compound	symmetry	theory	remark	energy of mixing from Ca2IrZn6 and Ba2IrZn6 in the P-3m1 structure [meV/atom]
Ba-Ca-Ir-Zn compound BaCaIrZn6	P3m1	HSE06	doubtful: the cell and its end members may not have kept one structure	39.89